## SrAs$_{2}$O$_{6}$ in P$\bar{3}$1m, #162, under 2 GPa
LDA results
relative volume change: -1.574 %

## PbSiP2 in R3m, at 1 GPa
rev-vdW-DF2 results
relative volume change: -3.633 %

## LaAgO$_{2}$ in P6$_{3}$/mmc, #194, under 5 GPa
PBE results
relative volume change: -4.825 %

## CdPbSe$_{2}$ in P4mm, #99, under 1 GPa
r²SCAN+rVV10 results
relative volume change: -3.382 %